DFT results

HISS gives an O vacancy with 2 N in place of 2 O beside it near the interface of amorphous SiO2 on β-Ga2O3(-201) (site 1.0 Å deep in the β-Ga$_2$O$_3$ layer from interface 1) (remark: one site in one model; the defect moves or rebonds away from this site; includes a wider rearrangement of the stack; the same calculation in HSE06 missed its lab check) an ε(+1/0) above the β-Ga$_2$O$_3$ valence band maximum of 3.10 eV.